Crystal  Symmetry  Case  Method  Result
AgPdBr5  P-1  -  r²SCAN+rVV10  magnetic moment per atom 0.00 μB/atom
EuZrNbB6  P6mm  -  r2SCAN  magnetic moment per atom 0.00 μB/atom
AcNiSn2  Cmcm  -  r2SCAN  ΔE_f -0.66 eV atom⁻¹
Ni2AlSi  P6_3/mmc  compare: mixture  RPBE against the same mixture  RPBE formation energy with respect to the mixture of competing phases 2 meV per atom